crystal	case	functional	maximum bond angle θ(C-Mn-I) [degrees]
gaseous MnI(CO)4⁻	doublet, anion of: tetracarbonyliodomanganese	ωB97X-D3(BJ)	131